Simulation summary

PBE gives NiAs-type titanium(II) sulfide a formation energy of -1.44 eV/atom. In experiments on TiS (P63/mmc), the formation enthalpy is -65 kcal/mol, or -1.41 eV/atom (298 K).